According to DFT (PBE), monoclinic ordered Ge₁.₅Si₁.₅N₄ [Pm] ((100) biaxial strain, ε = +1.2%) has a conduction-band effective mass of 0.35 m₀.
According to DFT (PBEsol), tetragonal ordered Hf₀.₇₅Zr₀.₂₅O₂ [P4̄m2] ((100) biaxial strain, ε = +0.75%) has a conduction-band effective mass of 0.96 m₀.
According to r2SCAN meta-GGA, InGaAlP3 [Cm] (-1.5% uniaxial strain along [010]) (remark: doubtful) has a conduction-band effective mass of 0.36 m₀.
According to DFT (PBEsol), monoclinic Y₂SiGeO₇ [Cm] has a conduction-band effective mass of 0.47 m₀.